{"formula": "hafnium zirconium nitride Hf5Zr2N2", "sg": "C2/m, #12", "case": "(010) surface, slab thickness = 8.8 Å", "xc": "PBEsol", "work function [eV]": 3.54}
{"formula": "lanthanum indium antimonide La6In2Sb", "sg": "P-62m, #189", "case": "(10-10) surface, slab thickness = 15.1 Å", "xc": "r²SCAN", "work function [eV]": 2.87}
{"formula": "Pt8Ge", "sg": "I4/mmm", "case": "(100) surface, 16.5 Å film", "xc": "HSE06", "work function [eV]": 5.12}
{"formula": "ordered WSe0.5Te1.5", "sg": "Pm, #6", "case": "two-dimensional crystal, 1-layer", "xc": "LDA", "remark": "doubtful", "work function [eV]": 4.61}
{"formula": "manganese iron sulfide MnFeS3", "sg": "P21/m, #11", "case": "(100) surface, slab thickness = 11.1 Å", "xc": "r²SCAN", "remark": "doubtful: the cell isn't fully relaxed", "work function [eV]": 5.58}
{"formula": "yttrium iron boride YFeB", "sg": "P4/nmm, #129", "case": "(101) surface, slab thickness = 12.7 Å", "xc": "HSE06", "remark": "doubtful", "work function [eV]": 4.28}
{"formula": "intermetallic Pd3Au4Cu (010) surface", "sg": "C2/m, #12", "case": "slab thickness = 10.0 Å", "xc": "vdW-DF3-opt1", "work function [eV]": 5.48}
{"formula": "intermetallic Ti3Ru3Ni2Al2 (010) surface", "sg": "Amm2, #38", "case": "slab thickness = 4.1 Å", "xc": "r²SCAN", "work function [eV]": 4.38}
{"formula": "Ba2Fe2OSe2F2", "sg": "I4/mmm", "case": "(100) surface, 8.2 Å film", "xc": "PBEsol", "work function [eV]": 3.21}
{"formula": "nickel aluminum selenide Ni5AlSe2", "sg": "I4/mmm, #139", "case": "two-dimensional crystal, 3-layer stack", "xc": "rVV10", "work function [eV]": 4.90}
{"formula": "intermetallic TiPd7Cu4 (10-10) surface", "sg": "P-3m1, #164", "case": "slab thickness = 3.7 Å", "xc": "HSE06", "work function [eV]": 4.60}
{"formula": "YbPb3", "sg": "Pm-3m", "case": "(111) surface, 11.1 Å film", "xc": "r2SCAN+SOC", "work function [eV]": 3.71}
{"formula": "half-Heusler PdMgSb (110) surface", "case": "slab thickness = 15.5 Å", "xc": "rMGGAC", "work function [eV]": 4.40}
{"formula": "intermetallic W2Cr", "case": "(101)-oriented slab, ~12 Å thick ({310} of the parent cubic lattice), outermost W replaced by Si", "xc": "HISS", "work function [eV]": 4.74}
{"formula": "Ti3RhZn2", "sg": "P4mm", "case": "(110) surface, 6.6 Å film", "xc": "BLYP", "work function [eV]": 3.39}
{"formula": "HfNb2MoC4", "sg": "C2/m", "case": "(010) surface, 7.9 Å film", "xc": "optB88-vdW", "work function [eV]": 4.09}
{"formula": "ruthenium aluminum phosphide Ru2AlP", "sg": "Cmcm, #63", "case": "(100) surface, slab thickness = 6.1 Å", "xc": "r²SCAN", "work function [eV]": 4.49}
{"formula": "ZrPdSi", "sg": "P-62m", "case": "(10-10) surface, 5.7 Å film", "xc": "r²SCAN", "work function [eV]": 3.31}
{"formula": "ScGe2", "sg": "Cmcm", "case": "(100) surface, 7.7 Å film", "xc": "BEEF-vdW", "work function [eV]": 3.50}
{"formula": "PtAl", "case": "(110) film, about 9 Å thick", "xc": "PBEsol", "work function [eV]": 4.78}
{"formula": "Mn2NiO8", "case": "Fe substituting for Mn in a sheet, 1 in 6", "xc": "GAM", "work function [eV]": 7.31}
{"formula": "intermetallic CaMgAuIn (110) surface", "sg": "C2/m, #12", "case": "slab thickness = 4.1 Å", "xc": "PBEsol", "work function [eV]": 3.05}
{"formula": "intermetallic Mg2In7 (0001) surface", "sg": "P-31m, #162", "case": "slab thickness = 7.3 Å", "xc": "BEEF-vdW", "remark": "doubtful: the k-mesh, or the interpolation on it, may be too coarse", "work function [eV]": 4.32}
{"formula": "intermetallic Ta4Nb5 (100) surface", "sg": "I4/mmm, #139", "case": "slab thickness = 14.7 Å", "xc": "HSE06", "work function [eV]": 3.53}
{"formula": "gold antimonide AuSb", "sg": "Pnma, #62", "case": "(001) surface, slab thickness = 11.2 Å", "xc": "MS-PBEl", "work function [eV]": 4.69}
{"formula": "yttrium iron arsenide YFe4As2", "sg": "P42/mnm, #136", "case": "(100) surface, slab thickness = 10.7 Å", "xc": "PBEsol", "work function [eV]": 4.63}
{"formula": "pyrite-type lithium superoxide (001) surface", "case": "slab thickness = 4.8 Å", "xc": "HSE06", "work function [eV]": 5.74}
{"formula": "hafnium aluminum boride Hf2AlB6", "case": "(10-10)-oriented slab, ~9 Å thick ({11-20} of the parent hexagonal lattice), outermost Hf replaced by Nb", "xc": "HSEsol+SOC", "remark": "doubtful", "work function [eV]": 4.94}
{"formula": "pilsenite (Bi4Te3)", "sg": "R-3m", "case": "(11-20) surface, 11.2 Å film", "xc": "r²SCAN", "work function [eV]": 4.32}
{"formula": "YWO4", "sg": "C2/c", "case": "(010) surface, 5.5 Å film", "xc": "SG4", "remark": "doubtful: the cell's symmetry or starting geometry may have kept it from a lower structure", "work function [eV]": 3.16}
{"formula": "intermetallic Rh4InSn6 (001) surface", "sg": "I-42m, #121", "case": "slab thickness = 14.5 Å", "xc": "r2SCAN+SOC", "work function [eV]": 4.69}
{"formula": "Nb2HfCN2 (110) surface", "sg": "I4mm, #107", "case": "slab thickness = 4.4 Å", "xc": "r²SCAN", "remark": "doubtful", "work function [eV]": 2.65}